{"formula": "low-density amorphous InGaZnO4 (5.24 g/cm³)", "case": "24 In atoms, defect-free, quenched sample 7", "xc": "r2SCAN with semicore states", "remark": "such values missed their lab check, which had only other elements; a learned potential made the glass", "mean size of the quadrupole coupling C_Q of ¹¹⁵In (over all) [MHz]": 225, "mean size of the quadrupole coupling C_Q of ¹¹⁵In (over the 4 bonded to 4 O) [MHz]": 313, "mean size of the quadrupole coupling C_Q of ¹¹⁵In (over the 14 bonded to 5 O) [MHz]": 212, "mean size of the quadrupole coupling C_Q of ¹¹⁵In (over the 6 bonded to 6 O) [MHz]": 198}
{"formula": "amorphous mixed oxide of indium, gallium and zinc in the atomic proportions 1:1:2", "case": "18 In atoms, defect-free, quenched sample 3", "xc": "DFT-r2SCAN", "remark": "such values missed their lab check, which had only other elements; a learned potential made the glass", "mean size of the quadrupole coupling C_Q of ¹¹⁵In (over all) [MHz]": 204, "mean size of the quadrupole coupling C_Q of ¹¹⁵In (over the 11 bonded to 5 O) [MHz]": 216, "mean size of the quadrupole coupling C_Q of ¹¹⁵In (over the 6 bonded to 6 O) [MHz]": 193}